First-principles data

According to LAK, PbPdPt2O6 (space group Cmmm, orthorhombic) has a cell volume per atom of 13.0 A^3/atom.